DFT results

fluorine on the (111) surface of silicon
functional: VASP (PBE)
E$_{graft}$: -0.843 eV per site